Calculated properties

Si substituting for Cd in chalcopyrite CdGeAs2 (I-42d) (1 in 8) was studied in mBEEF, where its theoretical occupied-unoccupied gap equals 0.000 eV.

Within GAM, Cl substituting for Se in NaAg3TiSe4 (P-43m) (1 in 16) is found to have a cell spin magnetic moment of 1 μB and a max. atomic spin moment m<sub>s</sub> of 0.894 μB.